DFT results

[MACE-MPA-0 (machine-learned potential)] Fe5GaAl4 in P4/mmm: single-crystal elastic constant C44 = 132.9 GPa, ν_VRH = 0.250, polycrystalline P-wave velocity = 6.092 km s⁻¹, polycrystalline shear wave velocity = 3.517 km s⁻¹, θD from the mean sound velocity = 509.9 K
[MACE-MPA-0 (machine-learned potential)] Cd2OS in I-42d: single-crystal elastic constant C44 = 30.60 GPa, ν_VRH = 0.385, polycrystalline P-wave velocity = 4.189 km s⁻¹, polycrystalline shear wave velocity = 1.811 km s⁻¹, θD from the mean sound velocity = 220.8 K
[MACE-MPA-0 (machine-learned potential)] IrRh2Ni5 in I4/mmm: single-crystal elastic constant C44 = 147.5 GPa, ν_VRH = 0.303, polycrystalline P-wave velocity = 5.708 km s⁻¹, polycrystalline shear wave velocity = 3.034 km s⁻¹, θD from the mean sound velocity = 436.2 K
[DFT-PBEsol] LiCu2TaSe4 in P-42m: single-crystal elastic constant C44 = 5.03 GPa, ν_VRH = 0.268
[MACE-MPA-0 (machine-learned potential)] Sc2InS in R3m: single-crystal elastic constant C44 = 45.36 GPa, ν_VRH = 0.265, polycrystalline P-wave velocity = 5.001 km s⁻¹, polycrystalline shear wave velocity = 2.827 km s⁻¹, θD from the mean sound velocity = 338.6 K
[MACE-MPA-0 (machine-learned potential)] LaIrSb in P-62m: single-crystal elastic constant C44 = 36.86 GPa, ν_VRH = 0.341, polycrystalline P-wave velocity = 3.712 km s⁻¹, polycrystalline shear wave velocity = 1.825 km s⁻¹, θD from the mean sound velocity = 213.2 K
[PET-OMAD-S (machine-learned potential)] YZr4N4 in I4/m: single-crystal elastic constant C44 = 93.69 GPa, ν_VRH = 0.238, polycrystalline P-wave velocity = 7.130 km s⁻¹, polycrystalline shear wave velocity = 4.182 km s⁻¹, θD from the mean sound velocity = 577.7 K
[MACE-MPA-0 (machine-learned potential)] CoNiAl in I41md: single-crystal elastic constant C44 = 100.2 GPa, ν_VRH = 0.329
[PET-OMat-S (machine-learned potential)] Mn3Co3Si2 in R3m: single-crystal elastic constant C44 = 88.61 GPa, ν_VRH = 0.287, polycrystalline P-wave velocity = 6.804 km s⁻¹, polycrystalline shear wave velocity = 3.716 km s⁻¹, θD from the mean sound velocity = 552.7 K
[PET-OMat-S (machine-learned potential)] Ni4Cu4Zn in I4/mmm: single-crystal elastic constant C44 = 95.74 GPa, ν_VRH = 0.323, polycrystalline P-wave velocity = 5.328 km s⁻¹, polycrystalline shear wave velocity = 2.724 km s⁻¹, θD from the mean sound velocity = 403.2 K
[SevenNet-0 (machine-learned potential)] LaRhCoAs2 in P4/nmm: single-crystal elastic constant C44 = 35.27 GPa, ν_VRH = 0.382
[PET-OMat-S (machine-learned potential)] Mg4Ag5Bi in P4/mmm: single-crystal elastic constant C44 = 31.46 GPa, ν_VRH = 0.370, polycrystalline P-wave velocity = 3.394 km s⁻¹, polycrystalline shear wave velocity = 1.541 km s⁻¹, θD from the mean sound velocity = 191.0 K
[PET-OMat-S (machine-learned potential)] PdAu4Ag3 in I4/mmm: single-crystal elastic constant C44 = 38.10 GPa, ν_VRH = 0.401, polycrystalline P-wave velocity = 3.222 km s⁻¹, polycrystalline shear wave velocity = 1.308 km s⁻¹, θD from the mean sound velocity = 169.9 K
[DFT-PBEsol] SrCaSi in P4/nmm: single-crystal elastic constant C44 = 17.80 GPa, ν_VRH = 0.252, polycrystalline P-wave velocity = 4.662 km s⁻¹, polycrystalline shear wave velocity = 2.683 km s⁻¹, θD from the mean sound velocity = 284.8 K
[MACE-MPA-0 (machine-learned potential)] Ca6GaAl in I4/mmm: single-crystal elastic constant C44 = 20.00 GPa, ν_VRH = 0.209, polycrystalline P-wave velocity = 4.496 km s⁻¹, polycrystalline shear wave velocity = 2.726 km s⁻¹, θD from the mean sound velocity = 278.4 K
[DFT-PBEsol] Pb4SnS2Se3 in Cm (remark: doubtful: it relaxed to a cell whose proportions differ from the given one's by over 8%): single-crystal elastic constant C44 = 49.60 GPa, ν_VRH = 0.264, polycrystalline P-wave velocity = 3.561 km s⁻¹, polycrystalline shear wave velocity = 2.017 km s⁻¹, θD from the mean sound velocity = 223.0 K
[MACE-MPA-0 (machine-learned potential)] Zr6ZnSb2 in P-62m: single-crystal elastic constant C44 = 67.96 GPa, ν_VRH = 0.288, polycrystalline P-wave velocity = 4.803 km s⁻¹, polycrystalline shear wave velocity = 2.621 km s⁻¹, θD from the mean sound velocity = 311.8 K
[MACE-MPA-0 (machine-learned potential)] Ta3MnRu2 in P4/mmm: single-crystal elastic constant C44 = 63.52 GPa, ν_VRH = 0.366, polycrystalline P-wave velocity = 4.507 km s⁻¹, polycrystalline shear wave velocity = 2.075 km s⁻¹, θD from the mean sound velocity = 280.2 K
[PET-MAD-S 1.6 (machine-learned potential)] Ta4CN3 in P-6m2: single-crystal elastic constant C44 = 175.2 GPa, ν_VRH = 0.198, polycrystalline P-wave velocity = 6.118 km s⁻¹, polycrystalline shear wave velocity = 3.756 km s⁻¹, θD from the mean sound velocity = 555.5 K
[PET-OMat-S (machine-learned potential)] HfZrTi2N4 in R-3m: single-crystal elastic constant C44 = 162.6 GPa, ν_VRH = 0.260
[MACE-MPA-0 (machine-learned potential)] HfTa2AlC2 in P63/mmc: single-crystal elastic constant C44 = 148.9 GPa, ν_VRH = 0.243
[PET-OMat-S (machine-learned potential)] Y4RuCu3 in P4/mmm: single-crystal elastic constant C44 = 35.55 GPa, ν_VRH = 0.304, polycrystalline P-wave velocity = 4.383 km s⁻¹, polycrystalline shear wave velocity = 2.324 km s⁻¹, θD from the mean sound velocity = 281.9 K
[SevenNet-0 (machine-learned potential)] Nb5Mo4Fe in P4/mmm: single-crystal elastic constant C44 = 28.58 GPa, ν_VRH = 0.429, polycrystalline P-wave velocity = 5.409 km s⁻¹, polycrystalline shear wave velocity = 1.905 km s⁻¹, θD from the mean sound velocity = 253.4 K
[PET-MAD-S 1.6 (machine-learned potential)] CsKPdH4 in I-4m2: single-crystal elastic constant C44 = 3.33 GPa, ν_VRH = 0.349, polycrystalline P-wave velocity = 2.555 km s⁻¹, polycrystalline shear wave velocity = 1.230 km s⁻¹, θD from the mean sound velocity = 146.8 K